DFT results

[DFT-r2SCAN] Cs6CaF8 (cesium calcium fluoride) (R-3): distance to the next valence band = 0.01 eV
[DFT-r2SCAN] Y4AuSe3 (yttrium gold selenide) (Cmmm): mean interband ε2 from 800 to 2500 nm = 21
[r2SCAN+rVV10] Ba3Au intermetallic (Cmcm): net spin moment (with spin-orbit coupling) = 0.46 μB per formula unit
[DFT-r2SCAN] Zr5Al2C3 (zirconium aluminum carbide) (R-3m): mean interband ε2 from 800 to 2500 nm = 23
[DFT-r2SCAN] HfTi12Sn3 intermetallic (Pmmm): nearest neighbours (Ti–Ti) = 2.55 Å, nearest neighbours (Ti–Sn) = 2.91 Å, nearest neighbours (Hf–Ti) = 2.92 Å
[DFT-r2SCAN] La2MgNi16 (R3m): computed band gap = 0.0 eV
[DFT-r2SCAN] ordered Hf0.75Zr0.25Zn (P4/mmm): formation energy = -0.3 eV per atom
[DFT-r2SCAN] PrMgRh intermetallic (Pnma): plasma frequency = 3.47 eV, rms Fermi velocity = 4.57 ×10⁵ m/s, resistivity times mean free path = 20.4 ×10⁻¹⁶ Ω m², lowest plasma frequency = 2.90 eV, highest plasma frequency = 3.88 eV, resistivity times mean free path along best axis = 15.6 ×10⁻¹⁶ Ω m²
[r2SCAN+rVV10] BaAs (barium arsenide) (P-6m2): formation energy = -1.3 eV per atom
[DFT-r2SCAN] Ba2Zn7F18 (barium zinc fluoride) (P-1): elastic constant (C45) = 1.4 GPa, elastic constant (C46) = 0.0 GPa, elastic constant (C56) = 0.7 GPa
[r2SCAN+rVV10] Cs2PmUSe4 (cesium promethium uranium selenide) (P2/m) (remark: 4f levels left out): computed band gap = 0.0 eV
[r2SCAN+rVV10] LiZnIn2Br5 (Cmc21): mean Bader basin volume (Li) = 4.0 Å³, mean Bader basin volume (Zn) = 13.5 Å³, mean Bader basin volume (In) = 29.3 Å³, mean Bader basin volume (Br) = 36.5 Å³
[DFT-r2SCAN] LaRhTeO6 (P-31c): hole mass (in the ab plane) = 6.0 m_e, hole mass (along c) = 17 m_e
[r2SCAN shifted to the HSE06 gap] BaZn3In2O7 (barium zinc indium oxide) (P6_3mc): computed onset above band gap = 0.06 eV, onset of direct absorption at 10 per μm = 3.79 eV, direct absorption at 589 nm = 0.00 per μm, efficiency of an ideal solar cell 0.5 μm thick by direct absorption = 8.0 %
[DFT-r2SCAN] CuMgPdO4 (copper magnesium palladium oxide) (Imma): elastic constant (C44) = 59.9 GPa, elastic constant (C55) = 62.1 GPa, elastic constant (C66) = 23.6 GPa
[DFT-r2SCAN] Nb8PdGe2Sb4 (I-42m): reflectance (450 nm) = 48 %, reflectance (550 nm) = 52 %, reflectance (633 nm) = 55 %, reflectance (650 nm) = 55 %
[r2SCAN+rVV10] RbNaHfCl6 (rubidium sodium hafnium chloride) (P-31c): computed least direct gap = 4.87 eV, computed band gap with spin-orbit coupling = 4.77 eV
[DFT-r2SCAN] Cr(Se2O5)(SeO4) (Cc): other spins edge below the valence band top = 0.47 eV, other spins edge above the conduction band bottom = 1.58 eV
[DFT-r2SCAN] Sc4Co2CuZn intermetallic (R-3m): field gradient Vzz (Co) = 0.10 ×10²¹ V/m², field gradient's asymmetry (Co) = 0.00, quadrupole coupling size (Co) = 1.05 MHz, highest NQR line (Co) = 0.224 MHz, field gradient Vzz (Cu) = 0.16 ×10²¹ V/m², field gradient's asymmetry (Cu) = 0.00
[r2SCAN+U] Pu3Br3Cl4 (I-43d): volume = 28 Å³ per atom
[DFT-r2SCAN] Ba3MgTe2O9 (P-3m1): electrons per atom (filled shells, Ba 5p) = 5.9, band centre from the Fermi level (filled shells, Ba 5p) = -13.10 eV, electrons per atom (filled shells, Te 5s) = 1.1, band centre from the Fermi level (filled shells, Te 5s) = -10.01 eV, electrons per atom (filled shells, Te 5p) = 1.5, band centre from the Fermi level (filled shells, Te 5p) = -7.30 eV
[DFT-r2SCAN] PrCr2B6 (praseodymium chromium boride) (Immm): net moment without 4f moments = 0.00 μB per formula unit
[r2SCAN+rVV10] Na3Tl3AgCl8 (sodium thallium silver chloride) (C2/m): energy above hull = 82 meV/atom, cohesive energy = 3.02 eV/atom, density = 4.35 g/cm³, formation energy with spin-orbit coupling = -1.378 eV/atom
[DFT-r2SCAN] TaV3Ga2 intermetallic (C2/m): states at the Fermi level per eV per atom of its element (Ta 5d) = 0.45, states at the Fermi level per eV per atom of its element (V 3d) = 0.75, states at the Fermi level per eV per atom of its element (Ga 4s) = 0.009, states at the Fermi level per eV per atom of its element (Ga 4p) = 0.086